BaO9Si3Zr in P-6c2, #188; DFT (r2SCAN); C11: 172 GPa; C12: 69.2 GPa; C13: 80.2 GPa; C33: 188 GPa; C44: 51.9 GPa
BiSb3Te6 in R-3m, #166, hole transport; HSE06 + spin-orbit coupling; maximum PF/τ at room temperature: 20 ×10¹⁰ W/(m K² s); maximum PF/τ at 600 K: 39 ×10¹⁰ W/(m K² s); maximum PF/τ at 900 K: 51 ×10¹⁰ W/(m K² s)
InPt2SbZr2 in I-42d, #122; HSE06 + spin-orbit coupling; intrinsic a-axis thermopower at 600 K: -30 uV/K; intrinsic a-axis thermopower at 900 K: -103 uV/K; Sc (undoped, 600 K): -191 uV/K; Sc (undoped, 900 K): -200 uV/K
STe2Y2 in Ibam, #72; r²SCAN+rVV10 (remark: without LO-TO splitting); maximum zone-center phonon frequency (no LO-TO splitting): 349 1/cm
GaOCl in Pmmn, at 300 K; r²SCAN+rVV10; lattice thermal conductivity κL: 9.5 W m-1 K-1; lattice contribution to thermal conductivity in the isotopically pure limit: 9.6 W m-1 K-1; lattice thermal conductivity at a grain size of 100 nm: 5.6 W m-1 K-1; phonon thermal diffusivity: 4.4 mm²/s; volumetric heat capacity at constant volume: 2.16 MJ/(m³ K); heat-capacity-weighted anharmonic linewidth-to-frequency ratio in percent: 3.5
AlO4V in I-4, #82, free carriers (electrons); HSE06 + spin-orbit coupling; Seebeck coefficient (1e+18 cm⁻³ doping, 300 K): -761 uV/K; Seebeck coefficient (1e+19 cm⁻³ doping, 300 K): -563 uV/K; Seebeck coefficient (1e+20 cm⁻³ doping, 300 K): -366 uV/K; Seebeck coefficient (1e+21 cm⁻³ doping, 300 K): -178 uV/K
AlBBaO4 in Cm, #8; DFT (r2SCAN) (remark: signs depend on the cell's orientation); ionic contribution to the Pockels coefficient r62: -3.62 pm/V; ionic contribution to the Pockels coefficient r42: -2.75 pm/V; ionic contribution to the Pockels coefficient r33: 2.15 pm/V; ionic contribution to the Pockels coefficient r11: 1.48 pm/V; ionic contribution to the Pockels coefficient r21: -1.80 pm/V; ionic contribution to the Pockels coefficient r23: -1.42 pm/V
Sb2Zn3 in C2/m, #12, free carriers (electrons); r²SCAN + spin-orbit coupling (remark: The undoped crystal's own electrons and holes change the coefficient by 10 μV/K or more up to 10¹⁹ per cm³ at 300 K, up to 10¹⁹ at 600 K and up to 10²⁰ at 900 K, and the second set's often at heavier doping and lower temperature too. Those values hang on the overlap, and on giving electrons and holes the same relaxation time. r2SCAN can close a real gap. HSE06 gives these bands no gap); Seebeck coefficient (1e+18 cm⁻³ doping, 300 K): -29 uV/K; Seebeck coefficient (1e+19 cm⁻³ doping, 300 K): -37 uV/K; Seebeck coefficient (1e+20 cm⁻³ doping, 300 K): -24 uV/K; Seebeck coefficient (1e+21 cm⁻³ doping, 300 K): -46 uV/K
Tl3PO4 in P63; hybrid DFT (HSE06); ε_inf: 4.11; n: 2.03; birefringence Δn: 0.056; normal-incidence reflectivity from ε∞: 0.115; electronic polarizability volume: 19.5 Å³ per formula unit
Ga2GeTe in I-42d, holes; r²SCAN + spin-orbit coupling (remark: The undoped crystal's own electrons and holes change the coefficient by 10 μV/K or more up to 10¹⁸ per cm³ at 900 K, and the second set's often at heavier doping and lower temperature too. Those values hang on the gap, and on giving electrons and holes the same relaxation time. r2SCAN usually makes a gap too narrow. HSE06 gives these bands a gap of 1.00 eV); Seebeck coefficient (1e+18 cm⁻³ doping, 300 K): 380 uV/K; Seebeck coefficient (1e+19 cm⁻³ doping, 300 K): 213 uV/K; Seebeck coefficient (1e+20 cm⁻³ doping, 300 K): 87 uV/K; Seebeck coefficient (1e+21 cm⁻³ doping, 300 K): 35 uV/K
AgN2NaO4 in Fdd2, #43; DFT (r2SCAN); static εr: 6.3; vs experimental value: AgN2NaO4 (phase not stated): static permittivity 4.5 (298 K, at 9.4 GHz)
LiC5H3O2N4·2H2O in P1, #1, free carriers (electrons); r²SCAN + spin-orbit coupling; maximum PF/τ at room temperature: 6.8 ×10¹⁰ W/(m K² s); maximum PF/τ at 600 K: 12 ×10¹⁰ W/(m K² s); maximum PF/τ at 900 K: 13 ×10¹⁰ W/(m K² s)